InGaP2(001) [zincblende (100)]/BiOF(001) interface | r2SCAN+rVV10 with HSE06 band edges | valence band step from BiOF to InGaP2: 3.14 eV | conduction band step from BiOF to InGaP2: 0.721 eV
MnS(100)/AgInSe2(110) interface | r2SCAN+rVV10 with HSE06 band edges | valence band step from AgInSe2 to MnS: -0.0362 eV | conduction band step from AgInSe2 to MnS: 1.90 eV